At the r²SCAN level, Sb substituting for Si at the coincidence interface of C54 TiSi2(001) with Si-terminated 3C-SiC(111) (most stable site, one solute atom per 0.59 nm², matched at 3:7 surface cells, rotated by 10.7°, SiC strained by 1.6% and 1%, with a the shortest axis and c the longest) (remark: an idealized interface, with no sites tried inside the SiC) shows a shortest Sb-Si distance from the solute of 2.53 Å, a shortest Sb-Ti distance from the solute of 2.67 Å, a shortest Sb-C distance from the solute of 3.15 Å, a Bader charge of the Sb solute of -0.63 e, a Hirshfeld magnetic moment of the Sb solute of 0.00 μB and a Voronoi volume of the Sb solute of 16.8 Å³.